Computed values

Calculations on the formation of the RuO2⁺/H⁻ ion pair in electron collisions with free RuO2H molecules with CCSD(T)//ωB97X-D3(BJ) (remark: not checked against measurements; some of this molecule's thresholds have a large triples correction) yield a thermochemical threshold E_th(0 K) of 11.77 eV. Calculations on gaseous C12H26Br2N2Si (SMILES CC1C(C)N(C(C)(C)C)[Si](Br)(Br)N1C(C)(C)C) (from the crystal with space group P21/c, 4 formula units per primitive cell, an ordered model of a disordered crystal) with rev-vdW-DF2 yield an electric dipole moment of 3.06 D, an average Si–Br bond length of 2.259 Å and an average Si–N bond length of 1.709 Å. With CCSD(T)//ωB97X-D3(BJ), we obtain for the gas-phase ion-pair formation e⁻ + SiH2(nBu) → SiH2⁻ + nBu⁺ (rearranged) + e⁻ (remark: not checked against measurements) a thermochemical threshold E_th(0 K) of 8.66 eV. With ωB97M-V with measured sublimation enthalpies and rev-vdW-DF2's formation energy of the solid, we obtain for the reaction 1/2 [RhCl3]2(g) + 4 AlI3(g) → RhAl(s) + 3 AlClI2(g) + 3 I2(g) (remark: this method missed its lab check) an enthalpy of reaction at 298 K of -1.70 eV. Calculations on the reaction [C5H7O2]* + TiCl4 → Cl* + [C5H7O2]TiCl3 at a full inhibitor layer of acetylacetone (enol) (bound by Hacac + NH2* → C5H7O2* + NH3; 3.4 per nm²) on amorphous Si3N4 with 4.3 NH2 and 4.3 NH per nm² (1.16 nm² cell) with optB88-vdW//r2SCAN+rVV10 (remark: not checked against measurements; a higher saddle may lie on the way; its edge-sharing tetrahedra may be unusually reactive; one patch of a glass that a learned potential made; the slab has a lower form) yield a saddle-point energy relative to the isolated reactants of 2.29 eV and an activation barrier relative to the adsorbed state of 3.38 eV. With HSE06 on r2SCAN+rVV10 geometries, we obtain for wurtzite AlN with Y on 50% of the cation sites (stress-free, one quasi-random Al24Y24N48 cell) (remark: this method missed its lab check) a theoretical VBM–CBM gap (counting any defect levels) of 3.35 eV. With HSE06 ΔSCF on r2SCAN geometries, we obtain for the tin-fluorine pair (Sn_Ge–F_i) in diamond-cubic Ge [Fd-3m, cubic] (at the measured lattice, charge -1, atom: Sn with 1 F at 2.33 Å and 4 Ge at 2.58 to 2.62 Å, part of the defect) (remark: such values missed their lab check, which had only other elements; one k-point can split like atoms by about 0.3 eV) a Sn 3d XPS chemical shift vs. Sn on the Ge site (q = 0) of -0.34 eV. With optB88-vdW//rev-vdW-DF2, we obtain for the CH3/Cu(111) adsorption system (remark: the same calculation in rev-vdW-DF2 missed its lab check on binding energies) a Gibbs free energy change on adsorption (harmonic) at 200 °C and 10 Pa of -0.35 eV, a Gibbs free energy change on adsorption (harmonic) at 300 °C and 10 Pa of -0.11 eV and a Gibbs free energy change on adsorption (harmonic) at 400 °C and 10 Pa of 0.12 eV.